DFT results

* C16H4Br4N4 [P-1, triclinic]: r²SCAN+D3(BJ) (remark: doubtful) average electron effective mass 2.76 m_e
* LiNbTe2 [P63/mmc]: WC average electron effective mass 0.48 m_e
* SrMgO4 [C2, monoclinic]: mBJ (remark: doubtful) average electron effective mass 2.26 m_e
* SrAg2S2 [I4_1/amd, tetragonal], ε = +1.5% along [100], all other strain components zero: DFT-PBEsol average electron effective mass 0.24 m_e
* Ga2InB3N6 [P-62m, hexagonal]: r²SCAN+D3(BJ) average electron effective mass 0.40 m_e
* Al2PSb [I-42d]: DFT-r2SCAN (remark: doubtful) average electron effective mass 0.33 m_e
* Ga2Al2B3N7 [R3m, rhombohedral]: DFT-PBEsol average electron effective mass 0.43 m_e
* Au2B2S2TeSe [C2, monoclinic]: SCAN+rVV10 (remark: doubtful) average electron effective mass 0.12 m_e
* Nb2Rh2InSb [I-42d, tetragonal]: MS0 (remark: doubtful) average electron effective mass 0.27 m_e
* Te2Se [P6_3mc, hexagonal], uniaxially strained by +1.5% along [0001]: HSE06+D3 average electron effective mass 0.12 m_e
* HfSnS4 [P-3m1, trigonal]: MGGAC average electron effective mass 0.69 m_e
* cubic PbZrO3 [Pm-3m]: DFT (LDA) average electron effective mass 0.26 m_e